Simulation summary

Task: estimate the HSE result for As_N in Ga1 N1 (charge +1, spin 1/2, about C1 symmetry, nucleus: Ga with 3 N at 1.91 to 1.93 Å and 1 As at 2.31 Å, 2.31 Å from the atom with the most spin).
Answer: C_Q(⁶⁹Ga) 28.8 MHz, asymmetry parameter η 0.39, atomic spin population (Voronoi partitioning) 0.030 electrons, local s-channel spin population (PAW-sphere projection) -0.003 electrons, PAW-sphere p spin population of the atom 0.015 electrons and d-orbital spin population in the atom's PAW sphere 0.011 electrons